Calculated properties

6-fold site of α-AlF₃(011̄2), ligand transfer F* + SiBr4 → Br* + SiFBr3, which hands Br to a top Al atom (originally bonded to 6 F), 1.92 nm^2 surface supercell by ωB97M-V//r2SCAN+rVV10 (remark: r2SCAN+rVV10 missed its lab check on barriers; the saddle may be that of another motion) -> E_a (relative to an intermediate) 0.33 eV, E_TS relative to the separated reactants -0.46 eV, reverse activation barrier relative to the adsorbed products 0.38 eV
surface reaction CF₂C(O)CHC(CF)O* → CC(O)CHC(CF₂)O* + F* over θ-CuAl₂(101) (Al/Cu termination) by r2SCAN+rVV10//rev-vdW-DF2 (remark: not checked against measurements) -> reaction energy for separately adsorbed reactants and products -2.35 eV
amorphous gallium zinc oxide (Ga:Zn = 1:2 in atomic ratio) with interstitial fluorine by HISS (remark: a learned potential made the glass; not checked against measurements; a lower hop is often missed; one hop doesn't show how mobile it is) -> site-to-site standard deviation of the lowest single-hop migration barrier of F in charge state -1 0.42 eV
hydroxylated (001)-oriented monoclinic HfO₂ surface with 7.6 × 10¹⁴ bridging OH/cm², band of the O-H stretch of OH bonded to two Hf (2 modes per cell) at the reacting site after the step O-H* + O-HfCl3* → (O)2HfCl2* + HCl (earlier: HfCl4 binds at O-H and loses Cl as HCl; one surface proton had also moved), supercell cross-section 1.1 nm² by r2SCAN+rVV10 (remark: such values missed their lab check in r2SCAN+rVV10; the product may have lower forms) -> harmonic freq. (intensity-weighted avg.) 3822 cm-1, band position with Morse anharmonic correction 3635 cm-1, ω_harm (D in place of H) 2782 cm-1
Sc at the Σ9 symmetric tilt boundary with GB plane (221) and tilt axis [11̄0] in bcc Mo, Mo substitutional site, 2.3 Å off the boundary plane, 1 solute/0.89 nm² by r2SCAN (remark: this method missed its lab check) -> energy of the segregated solute minus that of the solute on a substitutional site in bulk Mo -0.32 eV
atomic H adsorbed on Rh(211) precovered with 7.5 C per nm², 1.07 nm² cell by rev-vdW-DF2 (remark: the surface itself rearranges; the search may have missed a lower arrangement of the layer; may include a further rebuilding of the surface) -> d_min(H–Rh), adsorbate H to surface Rh 1.84 Å
cubic Y₂O₃ (space group Ia3̄, #206), bismuth substitutional on yttrium, most stable geometry for each charge state by DD-r2SCAN (remark: not checked against measurements) -> relaxation volume in charge state +2 with the Fermi level at the valence band maximum -3.5 Å^3, defect relaxation volume in charge state +2 at E_F = E_CBM 5.8 Å^3, sensitivity of the defect formation energy to biaxial tensile strain in the (001) plane, charge state +2, electron chemical potential at the VBM 34 meV/%, strain derivative of the defect formation energy for uniaxial stress along [110] (tensile strain positive), charge state +2, E_F at the VBM, minimum over defect orientations 5 meV/%, maximum strain derivative of the defect formation energy over orientations, uniaxial tension along [110], charge state +2, Fermi level at the VBM 23 meV/%
TiCl₃(CF3COCHCOCF3) + e⁻ → TiCl₃ + [CF3COCHCOCF3]⁺ (rearranged) + 2 e⁻, gas phase, hfac: hexafluoroacetylacetonato by r2SCAN-D4//ωB97X-D3(BJ) (remark: not checked against measurements) -> thermodynamic energy threshold E_thr at 0 K 14.09 eV
γ-InSe in space group R3m with As on 6.25% of its Se sites, N(As) = 1.1×10²¹ cm⁻³, bulk van der Waals crystal, ordered neutral dopants on the site next to 3 In in the layer's lower half along z, lattice fixed at undoped-host r2SCAN+rVV10 values, 3m site, without spin-orbit coupling by HSE06 on r2SCAN+rVV10 geometries (remark: this method missed its lab check; another form is close in energy, and other methods may prefer it) -> computed change in E_g on adding as many holes to the undoped host in jellium -0.054 eV, shift of the absorption edge to higher energy in the dopant-free host with the same number of holes in jellium 0.900 eV, hole effective mass from the plasma frequency (undoped host in jellium, same p) 0.616 m_e, unscreened Drude plasma frequency of the pure host with equivalent jellium-compensated hole doping 1.54 eV
reactant complex of the gas-phase abstraction Sc(acac)3 + OH → Sc(CH3C(O)CHC(CH2)O)(acac)2 + H2O, doublet; acac: acetylacetonate by PW6B95-D3(BJ)//ωB97X-D3(BJ) (remark: not checked against measurements) -> relative enthalpy ΔH at 298 K (isolated reactants taken as zero) -43.8 kJ/mol
Si-H cleavage reaction between F⁻(aq) and the SiH(GeH₃)(OH)-H cluster model of SiGe, 3 additional explicit H₂O, etchant at 1 mol L⁻¹, associative reaction path by DLPNO-CCSD(T)/CBS//B3LYP-D4 plus ωB97M-V/SMD solvation (remark: this method missed its lab check) -> complexation free energy at 25 °C (reactant complex minus separated reactants) 13.6 kJ/mol, Gibbs free energy of the first intermediate (adduct) relative to the separated reactants at 25 °C 35.2 kJ/mol, relative free energy of the bond-cleaved second intermediate bearing a new group on its center (25 °C, sum of isolated reactants set to zero) 86.1 kJ/mol, ΔG(TS3, 2 H transfers) vs. separated reactants at 25 °C 91.3 kJ/mol, relative Gibbs energy of the post-reaction complex (25 °C, separated reactants as zero) -48.5 kJ/mol
α-Al₂O₃, nickel substitutional on aluminum, charge -1, spin 1, about C3 symmetry, nucleus: Al with 6 O at 1.81 to 1.99 Å, 3.21 Å from the atom with the most spin, mean of 3 alike by HSE06 (remark: the isotropic part lacks core polarization) -> isotropic ²⁷Al HFCC -0.74 MHz, b(²⁷Al) = (A_∥ − A_iso)/2 0.53 MHz